First-principles data

We ran r2SCAN+rVV10 on monoclinic sodium lutetium bismuth telluride (Na2LuBiTe4) in P2/c and found that its rigidity modulus is 21 GPa and its Young's modulus is 53 GPa.